Calculated properties

LDA gives ordered In<sub>0.5</sub>Al<sub>0.5</sub>Sb (No. 115) (under 3 GPa) a volume of 30 Å³/atom.